DFT results

We ran DFT-HSE06 on La2MgMnO6 in P21/c and found that its computed E$_{g}$ is 4.10 eV.
We ran DFT-r2SCAN on Ca3 Mg4 Sn4 in Immm and found that its average volume per atom is 26.4 Å3/atom.
When O3 Ti2 in C2/c is calculated with r2SCAN+U with independent particles and r2SCAN+U's gap, at long wavelengths, the IPA birefringence Δn(0) in the static limit is 0.109 and the long-wavelength refractive index (IPA) is 2.62.
We ran ensemble Monte Carlo (on r2SCAN's valleys corrected by HSE06, with an input set by hand) on iridarsenite (IrAs$_{2}$) (bands: hse06, direction: fastest, kelvin: 300, field: 100, length: 50, height: 0.01) (remark: with an input chosen by hand, still rising where the simulation ends) and found that its maximum of the electron velocity–field curve is 0.45 10⁷ cm/s.
We ran r2SCAN+rVV10 on Bi4 S2 Se1 in R-3m (remark: without scattering by electrons; metallic, and in good metals electrons carry most of the heat; the lattice part leaves out scattering by electrons, so may be too high) and found that its κ$_{lat}$ along the a axis at room temperature from the phonon Boltzmann equation in r2SCAN is 2.14 W/m·K, its κ$_{lat}$,b (300 K, BTE, r2SCAN) is 2.14 W/m·K, its lattice thermal conductivity κ$_{L}$ in the c direction at room temperature from the phonon BTE with the r2SCAN functional is 0.59 W/m·K, its κ$_{L}$ (avg., isotopically pure, 300 K, r2SCAN-BTE) is 1.63 W/m·K and its κ$_{L}$ along the highest-κ direction at room temperature (r2SCAN, BTE) is 2.14 W/m·K.
When Al1 Pt1 Th1 in P-62m is calculated with DFT-r2SCAN, the density is 11.78 g/cm^3, the energy relative to competing phases is -49 meV atom⁻¹, the cohesive energy of the solid is 6.22 eV/atom and the total DOS at the Fermi energy is 0.33 per eV per atom.
We ran MPB, on r2SCAN with the gap of HSE06 on Bi5 Na1 O18 Ta4 in Cm and found that its smallest centre-to-centre separation of a waveguide pair at λ = 450 nm is 584 nm.
We ran r2SCAN+rVV10 on Ca1 Hg1 Sn1 in P6$_{3}$mc and found that its net magnetic moment μ is 0.00 μ_B/atom.
We ran DFT-r2SCAN on Li1 O2 Ti1 in I4$_{1}$/amd and found that its average volume per atom is 8.6 Å3/atom.
We ran Boltzmann equation in r2SCAN+U on Cu1 Fe1 Na2 O4 in P2/m (remark: without scattering by spins) and found that its lattice thermal conductivity anisotropy κ$_{max}$/κ$_{min}$ at room temperature (r2SCAN+U) is 2.08, its lattice thermal conductivity along the least conductive direction at room temperature (r2SCAN+U) is 7.80 W/m·K and its average lattice thermal conductivity at room temperature from the Boltzmann transport equation with r2SCAN+U is 13.08 W/m·K.
We ran DFT-r2SCAN on Dy5Hg2Bi in I4/mcm and found that its ΔE$_{f}$ is -0.62 eV/atom.
We ran r2SCAN with the coupling to phonons on Ba1 Na1 Nb2 O6 in P4/mmm and found that its r2SCAN electronic specific heat coefficient γ, including any spin-orbit correction is 5.29 mJ/(mol K²).
We ran DFT-r2SCAN on a (110)-oriented Ti1 W4 surface in C2/m and found that its γ$_{surf}$ is 3.47 J/m2.
We ran r2SCAN+rVV10 on Ir2 Mg1 in P6$_{3}$/mmc and found that its net magnetic moment μ is 0.00 μ_B/atom.
We ran DFT-r2SCAN on antiperovskite Mg$_{3}$SbN and found that its κ$_{L}$ along the highest-κ direction at room temperature (r2SCAN, BTE) is 8.80 W/m·K.
When Er3InN in Pm-3m is calculated with DFT-PBEsol, the density is 10.13 g/cm^3, the energy relative to competing phases is -114 meV atom⁻¹ and the total DOS at the Fermi energy is 0.36 per eV per atom.
We ran anisotropic Eliashberg theory in r2SCAN on In1 Mg16 Sr2 in Cm (spin-orbit: if heavy) and found that its T$_{c}$ (anisotropic Eliashberg, r2SCAN, any SOC correction included) is 0.0 K.
We ran optB86b-vdW on Nb1 Te3 in Cmcm and found that its density is 7.49 g/cm^3, its energy relative to competing phases is 2 meV atom⁻¹ and its total DOS at the Fermi energy is 0.48 per eV per atom.
When Ca1 I4 Sn1 in C2/m is calculated with r2SCAN with the gap of HSE06, with independent particles, the 248 nm k value of the film is 1.30 and the n$_{film}$(248 nm) is 2.66.
We ran r2SCAN+rVV10 on Ni2 Sn1 Y2 in Immm and found that its average volume per atom is 19.6 Å3/atom.
We ran Boltzmann equation in PET-OMat, on a structure that the potential relaxed and DFT didn't on Ag1 Cd1 Te3 Tl1 in Cm (temperature: 300) and found that its mean ratio of phonon linewidth to phonon frequency at room temperature from the Boltzmann equation with MLIP force constants is 4.58 %, its wave-like tunneling fraction of κ$_{L}$ at room temperature from the Boltzmann transport equation with a machine learning potential is 4.12 %, its relative contribution of four-phonon processes to the scattering of heat-carrying modes at room temperature, from the Boltzmann transport equation with a machine-learned potential is 28.1 % and its cutoff MFP giving half of the total lattice thermal conductivity at room temperature by the BTE with a machine-learned force field is 83.5 nm.
When SrGa2O(BO3)2 in R-3c is calculated with r2SCAN with the gap of HSE06, with independent particles, the 193 nm k value of the film is 0.06 and the n$_{film}$(193 nm) is 1.79.
When CaCu2SiTe3S in Cm is calculated with r2SCAN+rVV10, the average volume per atom is 25.7 Å3/atom.
We ran r2SCAN+U on Ho2 Mn1 Ni1 O6 in P2$_{1}$/c and found that its phonon mean free path at 50% cumulative lattice thermal conductivity at room temperature (BTE, r2SCAN+U) is 72.6 nm and its four-phonon contribution to the total scattering rate of heat-carrying phonons at room temperature (BTE, r2SCAN+U) is 7.2 %.